{"formula": "a-SiO2 with an OH site density of 4.1 sites/nm²", "case": "reaction O-H* + Hf(NMe2)4 → O-Hf(NMe2)3* + HNMe2 (Hf(NMe2)4 = tetrakis(dimethylamido)hafnium) at a full inhibitor layer of acetic acid (bound by AcOH + OH* → C2H3O2* + H2O; 3.4 per nm²), 1.45 nm² cell", "xc": "r²SCAN+rVV10", "remark": "not checked against measurements; from a constrained structure, not a true saddle; one patch of a glass that a learned potential made; the slab has a lower form", "transition-state energy (relative to the separated reactants) [eV]": 0.04, "activation barrier (from the adsorbed state) [eV]": 1.12}